{"compound": "chlorinated m-HfO2(-111) (2.3 terminal Cl/nm², 6.9 bridging Cl/nm²)", "system": "reaction Cl* + HfCp(NMe2)3 → NMe2* + Hf(C5H5)Cl(NMe2)2 (HfCp(NMe2)3 = (cyclopentadienyl)tris(dimethylamido)hafnium), 10 Pa gas pressure, 1.31 nm² cell", "method": "transition-state theory on r2SCAN+rVV10", "remark": "this method missed its lab check on sticking probabilities; includes the strain of a crowded layer", "log10 of the net turnover frequency in s⁻¹ at 150 °C, neglecting competing reactions": -19.4, "log10 of the net turnover frequency in s⁻¹ at 250 °C, neglecting competing reactions": -16.5, "log10 of the net turnover frequency in s⁻¹ at 350 °C, neglecting competing reactions": -14.5, "log10 of the net turnover frequency in s⁻¹ at 450 °C, neglecting competing reactions": -13.0}